DFT results

[r2SCAN on r2SCAN+rVV10 geometries] surface of dried amorphous SiO2, with exposed Si atoms under strain and 1.4 free OH per square nanometre, B atom (in BF2; bonded to 2 F, and to O of the surface) of reacted BF3 (split into BF2 (on O) and F (on Si)), coverage = 0.69/nm2 (remark: one small patch, and a learned potential made the glass; the surface is metastable, as it has a lower form; other products may be lower): B Bader charge (ground state) = 2.43 e, net Bader charge of the core-ionized boron atom, core-hole charge included = 2.36 e, number of electrons gained by the adsorbate on core-hole formation from Bader analysis, which overestimates the charge transfer = 0.52
[DFT-r2SCAN] h-BN [P63/mmc], B on N's site, at the measured lattice, charge -2, atom: B with 4 B at 1.59 to 1.87 Å, part of the defect: net Bader charge on B in the ground state = 0.78 e, Bader charge difference Δq of B (defective minus pristine crystal) = -1.44 e
[r2SCAN on r2SCAN+rVV10 geometries] pristine Ru(0001), B atom (bonded to 3 H, and to 3 Ru of the surface) of intact adsorbed BH3, coverage = 0.99/nm2: B Bader charge (ground state) = 1.10 e, net Bader charge of the core-ionized boron atom, core-hole charge included = -0.42 e, number of electrons gained by the adsorbate on core-hole formation from Bader analysis, which overestimates the charge transfer = 1.08
[DFT-r2SCAN] Cu (copper) [Fm-3m, cubic], B interstitial at the (111) CTB: QTAIM charge of B at the energetically most favorable site in the fault = -0.25 e, nearest-neighbour distance of B at the lowest-energy site in the fault = 1.939 angstrom, Bader charge on B in the bulk-like region far from the fault = -0.25 e, shortest bond length of B in the bulk-like region away from the fault = 1.941 angstrom, V_rel (far from the fault) = 10.3 Å3
[r2SCAN on r2SCAN+rVV10 geometries] NH2/NH-terminated β-Si3N4(0001) with 6.0 NH2 nm⁻² and 6.0 NH nm⁻², B atom (in BCl2; bonded to 2 Cl, and to N of the surface) of the adsorbed product of the step N-H* + BCl3 → N-BCl2* + HCl, coverage = 0.67/nm2 (remark: the product may have lower forms): B Bader charge (ground state) = 2.11 e